DFT results

* matlockite-type CaIF (P4/nmm): HSE06 hybrid DFT calculated energy gap 5.3 eV
* NbCoAl (P-62m): r2SCAN meta-GGA magnetization 0.28 T, DOS spin polarization at E_F 26 %
* CoMnPtO6 (P-31c): r²SCAN+U size of the spin moment per manganese atom with spin-orbit interaction included 2.70 μ_B, size of the spin moment per platinum atom with spin-orbit interaction included 0.18 μ_B, spin contribution to the total magnetic moment with SOC 2.09 μB per formula unit
* rubidium bismuth chloride RbBi₂Cl₇ (Cmmm): r²SCAN+rVV10 hole effective mass along the c axis 0.47 mₑ, effective mass of holes in the a direction 0.69 mₑ, m_h* along b 0.72 mₑ
* HgAg₂GeSe₂S₂ (Fmm2): r²SCAN+rVV10 Pugh's ductility index (B/G) 4.50, longitudinal speed of sound 3.54 km s⁻¹, transverse elastic wave velocity v_t 1.47 km s⁻¹, Debye-averaged speed of sound 1.66 km s⁻¹, Debye characteristic temperature 170 K, glass limit of κ_lat 0.43 W/(m·K)
* thallium indium fluoride TlIn₂F₇ (Cmmm): r2SCAN meta-GGA mean Bader effective charge Q_B of Tl 0.92 e, mean Bader effective charge Q_B of In 2.24 e, mean Bader effective charge Q_B of F -0.77 e
* LaBTeO5 (Pbca): r²SCAN + spin-orbit coupling hole-band spin splitting 0.00 meV, VB spin-splitting coefficient α 0.00 eV Å, spin-splitting energy ΔE (CB) 0.00 meV, spin-splitting parameter α of the conduction band 0.00 eV Å
* francium manganese chloride Fr₃Mn₂Cl₈ (C2/m): r²SCAN+U+rVV10 calculated total gap width in the non-metallic spin channel 5.27 eV